DFT results

[r²SCAN with HSE06 band edges] BiSnSbO6 (P312), Nb on Sn's site (remark: further charges may be stable): classical hole capture barrier (q = 0) = 0.99 eV